Computed values

the NaCu4Zn5Sn2 (102) surface [P4/mbm] was studied in r2SCAN meta-GGA, where its surface energy per unit area equals 0.8 J/m^2.
Sc7O6N2 [Cmcm] was studied in r2SCAN meta-GGA, where its elastic shear modulus equals 105 GPa and its elastic modulus (E) equals 266 GPa.
Within HISS, Li2Si2O3Se2 [P2] is found to have a HISS-predicted energy gap of 5.30 eV and a theoretical HISS minimum direct gap minus fundamental gap of 0.06 eV.
Within r2SCAN meta-GGA, ScHf8TiN12 [P2/m] is found to have a bulk modulus B_0 of 225 GPa.
PbLa3Mo6O24 [P1] was studied in r2SCANh, where its volume equals 15 Å³/atom.
Within r2SCAN meta-GGA, the Ga2Ge2O7 (10-1) surface [P2_1/c] is found to have a surface energy per unit area of 1.1 J/m^2.
Within DFT (PBEsol), TiNbMo [P3m1] is found to have an elastic shear modulus of 47 GPa and an elastic modulus (E) of 130 GPa.
the Ru7RhB16 (110) surface [Imm2] was studied in r2SCAN meta-GGA, where its surface energy per unit area equals 1.9 J/m^2.
Within r2SCAN+rVV10, BaLu2Hf4S12 [C2/m] is found to have a surface sulfur vacancy formation energy of 4.52 eV.
L12 PtAu3 [Pm-3m] was studied in r2SCAN meta-GGA, where its bulk modulus B_0 equals 179 GPa.
Within r2SCAN+rVV10, Na6SbP [I41/amd] is found to have a net magnetization of 0.0 Bohr magnetons per atom.
Within r2SCAN+rVV10, Rh2O3(II)-type In2O3 is found to have a weighted surface energy of the Wulff shape of 1.66 J/m^2, a fraction of the Wulff shape covered by the predominant {hkl} family of 25 %, a flatness of the crystal's equilibrium form of 1.06, an elongation of the equilibrium crystal shape of 1.03, a sphericity (Wulff construction) of 0.96 and a 5 nm particle formation energy of -1.723 eV/atom.
Sr10As2Se7 [C2/m] was studied in r2SCAN meta-GGA, where its volumetric mass density equals 4.31 g/cm³ and its crystal binding energy relative to isolated atoms equals 4.26 eV/atom.
Within PBE0, MgBe2(PO4)2 [P-3] is found to have a theoretical E_g^dir of 8.97 eV and a volumetric mass density of 2.99 g/cm³.
Within r2SCAN meta-GGA, the (10-12) surface of Sr6HfZr2Ge2SiO18 [P-3] is found to have a surface energy per unit area of 1.3 J/m^2.
Within r2SCAN meta-GGA, the Ti3Ru6AlSi2 (13-3) surface [C2/m] is found to have an E_vac − E_F of 4.5 eV.
Within r2SCAN+rVV10, Cs2TiSe3 [C2/m] is found to have a theoretical electronic band gap of 1.4 eV.
Bi2Se3 [P-3c1] was studied in HSE06 hybrid DFT, where its theoretical electronic band gap equals 0.9 eV. Experiment gives Bi2Se3 (tetradymite type, R-3m) a band gap of 0.28 eV.
Within HSE06 hybrid DFT, ordered Hf0.5Ti0.5O2 [C2/c] is found to have a theoretical E_g^dir of 4.90 eV.
Within r2SCAN meta-GGA, PrOsSi [P4/nmm] is found to have a volume of 21 Å³/atom.
Within r2SCAN meta-GGA, TiTaN2 [Cm] is found to have a ΔE_f of -1.6 eV/atom.
Within r2SCAN meta-GGA, Cr2SiB2 [P-4m2] is found to have a volumetric mass density of 5.34 g/cm³, a crystal binding energy relative to isolated atoms of 5.10 eV/atom and a Fermi-level density of states of 0.496 per eV per atom.
Ba2SbN3 [Cmc21] was studied in r2SCAN meta-GGA, where its volume equals 19 Å³/atom.
Within r2SCAN meta-GGA, the HoCoSi (201) surface [Pnma] is found to have an E_vac − E_F of 3.7 eV.
CsAlTaSi2N5 [P3m1] was studied in r2SCAN+rVV10, where its elastic shear modulus equals 22 GPa and its elastic modulus (E) equals 56 GPa.
NiHf11O24 [P-1] (treated as non-magnetic) was studied in r2SCAN meta-GGA, where its volume equals 11 Å³/atom.
Within HSE06 hybrid DFT, Li4Sr2CaSi2N6 [Cm] is found to have a theoretical electronic band gap of 3.8 eV.
CsTi3InBi4 [P6/mmm] was studied in r2SCAN+rVV10 (remark: the magnetic order is undecided), where its net magnetization equals 0.2 Bohr magnetons per atom.
LaAcO2(O2) [C2/m] was studied in r2SCAN+rVV10, where its volume equals 16 Å³/atom.
Within r2SCAN meta-GGA, Pd2PtCu4 [R-3m] is found to have a volume of 13 Å³/atom.
PdRuIr2Te8 [P-1] was studied in r2SCAN+rVV10, where its net magnetization equals 0.0 Bohr magnetons per atom.
Within r2SCAN meta-GGA, feldspar-type SrGa2Si2O8 is found to have a ΔE_f of -2.8 eV/atom.